DFT results

WC predicts that In2AuSn2 (P3m1) (remark: doubtful: it includes the strain energy of another functional's geometry) has an energy of formation of -0.08 eV/atom.